Simulation summary

| Crystal | Symmetry | Case | Theory | Remark | Result |
|---|---|---|---|---|---|
| Co<sub>4</sub>CuNiAl<sub>2</sub> | Cmmm | - | r²SCAN | - | electronic density of states near the Fermi level (within about 0.2 eV) 0.444 states/eV per atom; spin polarization around the Fermi energy -32.35 %; max. atomic spin moment m<sub>s</sub> 1.482 μB |
| Sr<sub>2</sub>CoGe | R3m | - | r²SCAN | - | electronic density of states near the Fermi level (within about 0.2 eV) 0.998 states/eV per atom |
| Ba<sub>2</sub>PtNiS<sub>6</sub> | Fm-3m | at 3 GPa | GGA-PBEsol | - | electronic density of states near the Fermi level (within about 0.2 eV) 1.050 states/eV per atom |
| TiAu<sub>4</sub> | I4/m | +2% biaxial strain in the (001) plane | r²SCAN+rVV10+SOC | doubtful: the average over energy may be far from the value at the Fermi level itself, and can even change the other way | electronic density of states near the Fermi level (within about 0.2 eV) 0.484 states/eV per atom |
| Pd<sub>2</sub>CuSn<sub>4</sub> | R-3m | +1% biaxial strain in the (11-20) plane | GAM | - | electronic density of states near the Fermi level (within about 0.2 eV) 0.409 states/eV per atom; strain energy 0.726 meV/atom; avg. in-plane stress (+ = tension) 0.549 GPa |
| CoPtPd<sub>2</sub>Si<sub>5</sub> | P3m1 | - | vdW-DF-cx | - | electronic density of states near the Fermi level (within about 0.2 eV) 0.377 states/eV per atom |
| MnFe<sub>3</sub>PtNi<sub>3</sub> | Cm | +3.6% shear strain between [010] and [001] | N12 | not the ground state | electronic density of states near the Fermi level (within about 0.2 eV) 1.301 states/eV per atom; spin polarization around the Fermi energy -5.10 %; max. atomic spin moment m<sub>s</sub> 2.531 μB |
| SmIr3B | Pm-3m | +1.5% biaxial strain in the (001) plane | GGA-PBEsol | - | electronic density of states near the Fermi level (within about 0.2 eV) 2.062 states/eV per atom; spin polarization around the Fermi energy 73.93 %; max. atomic spin moment m<sub>s</sub> 5.140 μB; strain energy 9.364 meV/atom; avg. in-plane stress (+ = tension) 6.505 GPa |
| Cu3SbS4 | P-43m | - | WC | - | electronic density of states near the Fermi level (within about 0.2 eV) 0.233 states/eV per atom |
| AlBiS | Cmc21 | -1% biaxial strain in the (001) plane | HSE | - | electronic density of states near the Fermi level (within about 0.2 eV) 0.135 states/eV per atom |
| TiRuFeAl | F-43m | - | GGA-PBEsol | - | electronic density of states near the Fermi level (within about 0.2 eV) 0.916 states/eV per atom; average Fermi velocity 2.504 10⁵ m/s; spin polarization around the Fermi energy -54.45 %; VRH shear modulus G 100.9 GPa; Hill-averaged Young's modulus 260.6 GPa; C11 332.4 GPa |
| Mg<sub>3</sub>Pd<sub>4</sub>Ga<sub>2</sub> | P-3m1 | +1.2% biaxial strain in the (0001) plane | SOGGA | - | electronic density of states near the Fermi level (within about 0.2 eV) 0.368 states/eV per atom; avg. in-plane stress (+ = tension) 2.879 GPa |
| Cu<sub>6</sub>GaSb | Pmm2 | at 15 GPa | DFT-LDA | - | electronic density of states near the Fermi level (within about 0.2 eV) 0.250 states/eV per atom |
| SnSb<sub>3</sub> | R-3m | - | HSE | - | electronic density of states near the Fermi level (within about 0.2 eV) 0.264 states/eV per atom |
| Zr<sub>4</sub>WC<sub>4</sub> | I4/m | - | r²SCAN | - | electronic density of states near the Fermi level (within about 0.2 eV) 0.388 states/eV per atom; VRH shear modulus G 144.9 GPa; Hill-averaged Young's modulus 353.7 GPa; C11 442.1 GPa; C12 105.0 GPa; C13 100.5 GPa |
| VMoPt<sub>8</sub> | P4/m | - | GGA-PBEsol | - | electronic density of states near the Fermi level (within about 0.2 eV) 1.093 states/eV per atom; VRH shear modulus G 118.4 GPa; Hill-averaged Young's modulus 312.6 GPa; C11 430.9 GPa; C12 203.1 GPa; C13 232.4 GPa |